At the r2SCAN level, monoclinic InPd6Ba2Ge [C2/m, no. 12] shows a bulk modulus of 72 GPa.

According to r2SCAN, hexagonal GaCuY [P6_3/mmc, no. 194] has a field gradient Vzz (Ga) of 11.8 ×10²¹ V/m², a field gradient's asymmetry (Ga) of 0.00, a quadrupole coupling size (Ga) of 48.8 MHz and a highest NQR line (Ga) of 24.4 MHz.

At the r2SCAN level, La8Co2Ni [Cm] shows a field gradient Vzz (Co) of -7.69 ×10²¹ V/m², a field gradient's asymmetry (Co) of 0.33, a quadrupole coupling size (Co) of 78.1 MHz, a highest NQR line (Co) of 16.6 MHz, a field gradient Vzz (Ni) of -8.62 ×10²¹ V/m² and a field gradient's asymmetry (Ni) of 0.71.

According to r2SCAN, trigonal Sc10Ge6C [P-31m, no. 162] has a mean Bader charge (Sc) of 1.49 e, a mean Bader charge (Ge) of -2.08 e and a mean Bader charge (C) of -2.42 e.

According to r²SCAN+rVV10, monoclinic Ta2FeS6 [Cm, no. 8] has a mean electron mass of 1.90 electron masses.

According to r2SCAN, cubic AuCu4Mn [F-43m, no. 216] has a net moment of 0.0 μB per atom.

According to r²SCAN+U, weberite-type AlNiNa2F7 has a bulk modulus of 73 GPa.

At the r2SCAN level, trigonal Mo3W4V2 [P-3m1, no. 164] shows an interband ε2 (0.5 eV) of 48, an interband ε2 (0.75 eV) of 36, an interband ε2 (1 eV) of 41, an interband ε2 (1.25 eV) of 38, an interband ε2 (1.5 eV) of 34 and an interband ε2 (2 eV) of 26.

According to r2SCAN, orthorhombic Sn2Cu4Y3Si2 [Immm, no. 71] has a calculated band gap of 0.0 eV.

At the r2SCAN level, Ta2RhPt [I4/mmm] shows a colour CIELAB (L*) of 81, a colour CIELAB (a*) of -4, a colour CIELAB (b*) of 3 and a colour CIELAB (C*) of 5.

According to r²SCAN+U, Mn2HfF8 [C2/m] has an energy above hull of 45 meV/atom, a density of 5.07 g/cm³ and a formation energy with spin-orbit coupling of -3.424 eV/atom.

At the r2SCAN level, tetragonal ZnIr3Sc4 [I4/mmm, no. 139] shows a resistivity times mean free path along worst axis of 19.6 ×10⁻¹⁶ Ω m².

At the r2SCAN level, LaVSn [P4/nmm] shows a states at the Fermi level of 0.25 per eV per atom.

According to r2SCAN, Zr2N [P42/mnm] has a mean Bader basin volume (Zr) of 17.9 Å³ and a mean Bader basin volume (N) of 12.5 Å³.

At the r2SCAN level, tetragonal ZnIr9Ti2 [P4/mmm, no. 123] shows a reflectance (450 nm) of 66 %, a reflectance (550 nm) of 63 %, a reflectance (633 nm) of 59 % and a reflectance (650 nm) of 58 %.

According to r2SCAN, monoclinic Pt5Ni2B4 [C2/m, no. 12] has an energy of formation of -0.2 eV per atom.